Crystal; Space group; Method; Remark; Energy of mixing from ScRh3B2 and ScNi3B2 in the P6/mmm structure [meV/atom]
B₂NiRh₂Sc; Cccm; PET-OMat-S (machine-learned potential); doubtful: the cell and its end members may not have kept one structure; 24.05
B₄Ni₃Rh₃Sc₂; Cmmm; GGA-PBEsol; doubtful: the cell and its end members may not have kept one structure; 13.32